formula & system & theory & aluminum-27 nuclear quadrupole coupling eQV_zz/h [MHz] & site spin magnetisation (Voronoi-cell integration) [electrons] \\
\hline
Al1 N1 & Be-Mg pair (Be$_{Al}$–Mg$_{Al}$), charge -1, spin 1/2, about Cs symmetry, nucleus: Al with 4 N at 1.87 to 1.90 Å, 1.9 Å from the atom with the most spin, mean of 2 alike & PBEsol on HSE06 geometries & 3.17 & 0.000 \\
alpha-Al$_2$O$_3$ & Y-Y pair (Y$_{Al}$–Y$_{Al}$), charge +1, spin 1/2, about C1 symmetry, nucleus: Al with 6 O at 1.85 to 1.97 Å, 1.88 Å from the atom with the most spin & r2SCAN on HSE06 geometries & 1.65 & -0.005 \\